DFT results

r2SCAN+rVV10 run on supported Pt_3 cluster on Mo(110) with a half-monolayer (2×1) adlayer of O in 3-fold hollows, lowest form found, including any reaction with the surface (remark: this method missed its lab check; it reacts with the surface, and a lower structure may well be missing) finished: energy per atom relative to the bulk metal = -0.02 eV, cluster binding energy per atom with respect to atoms in vacuum (> 0 if bound) = 6.13 eV
PBEsol ΔSCF on r2SCAN+rVV10 geometries run on hydroxylated wz-ZnO(0001) (5.6 μ-OH nm⁻²), surface Zn atom (bonded to 3 O, and to Br of the adsorbate; 1.1 Å below the adsorbate-free surface's top heavy atom; one of 2 alike) beside the adsorbed product of the step O-H* + SnBr4 → O-SnBr3* + HBr, coverage 0.92 per nm² (remark: its lab check passed, but had no case like this; the slab has an unscreened polarization field; the slab's own field lowers the top's lines by roughly 0.2 eV against the substrate's; its calibration, in a metal, may not carry over; the product may have lower forms) finished: BE(Zn 2p3/2) relative to E_vac of the surface prior to adsorption (single-line experimental calibration) = 1024.43 eV
HSE06 run on corundum (Al₂O₃), Cl-F pair (Cl_O–F_O), charge +1, spin 1/2, about C1 symmetry, nucleus: O with 4 Al at 1.83 to 2.04 Å, 2.04 Å from the atom with the most spin (remark: this charge is never the stable one) finished: ¹⁷O principal hyperfine coupling constant (smallest in magnitude) = -120 MHz, intermediate-magnitude principal value of the ¹⁷O hyperfine tensor = -120 MHz, principal component of A(¹⁷O) with the largest absolute value = -152 MHz, core-polarisation term of the isotropic ¹⁷O HFCC = 6.48 MHz
r2SCAN with semicore states run on amorphous indium gallium zinc oxide with an atomic ratio of In:Ga:Zn = 1:3:6, Zn atom (bonded to 4 O at 1.93 to 2.05 Å), defect-free, quenched sample 8 (remark: such values missed their lab check; a learned potential made the glass) finished: C_Q(⁶⁷Zn) = -18.7 MHz